- BaSrS2O8 (P-3m1): SevenNet-0 (machine-learned potential) formation energy -2.25 eV/atom
- Hf3Rh (Pm-3n): BLYP formation energy -0.34 eV/atom